DFT results

Crystal; Space group; Functional; Result
Ni(NO3)2(02-21) surface; R-3; r2SCAN+U+rVV10; surface energy 0.09 J/m2
TlIn5Hf2(BO3)8; R-3; DD-r2SCANH with spin-orbit coupling; calculated band gap 5.17 eV